Task: estimate the r²SCAN+D3(BJ) result for the Vac_{Pt}⁰ defect (site 2 of 3) in ZrPt3S2Se6 (space group #156) (36-atom supercell).
Answer: mean outward NN displacement Δr around the defect 0.141 angstrom and displacement d_max of the most displaced host atom 0.380 angstrom

Task: estimate the r2SCAN result for the P_{Zn}⁰ defect in Ca2AgZn2P3 (space group #194) (48-atom supercell).
Answer: mean outward NN displacement Δr around the defect 0.094 angstrom and displacement d_max of the most displaced host atom 0.150 angstrom

Task: estimate the r2SCAN result for the Zr_{Hf}⁰ defect in Hf2Zr5NbN8 (space group #10) (32-atom supercell).
Answer: mean outward NN displacement Δr around the defect 0.049 angstrom and displacement d_max of the most displaced host atom 0.093 angstrom

Q: What does r2SCAN give for a neutral Mo vacancy (site 2 of 3) in Mo5Ag (space group C2/m) (36-atom cell) (remark: doubtful: the result may have an error that comes from the set-up or the analysis)?
A: The mean outward NN displacement Δr around the defect is 0.007 angstrom.

Q: What does r2SCAN give for a neutral Sn vacancy in YRh2Sn (space group P63/mmc) (32-atom cell)?
A: The mean outward NN displacement Δr around the defect is -0.102 angstrom and the displacement d_max of the most displaced host atom is 0.117 angstrom.

Q: What does r2SCAN give for the Vac_{O}⁰ defect (next to 3 Mg and 3 Ni) in Mg2NiO3 (space group #164) (54-atom supercell)?
A: The mean outward NN displacement Δr around the defect is -0.021 angstrom and the displacement d_max of the most displaced host atom is 0.124 angstrom.

Task: estimate the r2SCAN result for a neutral Cs vacancy in Cs2LiCoC6N6 (space group Fm-3m) (32-atom cell).
Answer: mean outward NN displacement Δr around the defect 0.025 angstrom and displacement d_max of the most displaced host atom 0.084 angstrom

Task: estimate the r2SCAN result for the Vac_{Al}⁰ defect (9-fold site) in BaAuAl6 (space group #123) (32-atom supercell).
Answer: mean outward NN displacement Δr around the defect -0.031 angstrom and displacement d_max of the most displaced host atom 0.148 angstrom

Q: What does r2SCAN give for the Vac_{Te}⁰ defect (next to 2 Cd and 2 Mg) in ordered Mg0.25Cd0.5Hg0.25Te (space group #38) (32-atom supercell)?
A: The mean outward NN displacement Δr around the defect is -0.201 angstrom and the displacement d_max of the most displaced host atom is 0.895 angstrom.

Q: What does r2SCAN give for the Vac_{Ti}⁰ defect in half-Heusler TiPdGe (48-atom supercell)?
A: The mean outward NN displacement Δr around the defect is -0.098 angstrom and the displacement d_max of the most displaced host atom is 0.098 angstrom.

Q: What does PBEsol give for the Vac_{W}⁰ defect in LiYbW2O8 (space group #13) (48-atom supercell)?
A: The mean outward NN displacement Δr around the defect is -0.302 angstrom and the displacement d_max of the most displaced host atom is 2.062 angstrom.

Q: What does r2SCAN give for the Vac_{In}⁰ defect (next to 12 In) in ordered In0.875Al0.125 (space group #225) (32-atom supercell)?
A: The mean outward NN displacement Δr around the defect is -0.104 angstrom and the displacement d_max of the most displaced host atom is 0.104 angstrom.